Calculated properties

Calculations on a surface Mo atom (bonded to 10 Mo, and to Br of the adsorbate; level with the adsorbate-free surface's top heavy atom; one of 9 alike) beside reacted SiBr4 (split into BrSi (on Mo) and 3 × Br (on Mo)) on uncovered (110) face of molybdenum (adsorbed at a surface density of 0.89 × 10¹⁴ per cm²) with r2SCAN on r2SCAN+rVV10 geometries (remark: other products may be lower) yield a Bader charge on Mo in the ground state of 0.13 e and a Bader charge of Mo with the core hole (hole charge included) of -0.30 e. With r2SCAN on r2SCAN+rVV10 geometries, we obtain for a Mo atom (in F5Mo; bonded to 5 F, and to O of the surface) of reacted MoF6 (split into F5MoO (with O from the slab, on In) and F (on In)) on In2O3(111) (bixbyite, clean surface) (adsorbed at a surface density of 0.56 × 10¹⁴ per cm²) (remark: other products may be lower; less sure, as electrons probably drifted into a level that the hole pulls down) a Bader charge of Mo with the core hole (hole charge included) of 2.69 e and a Bader electrons gained by the adsorbate upon core-hole creation (overestimates the charge transfer) of 1.01.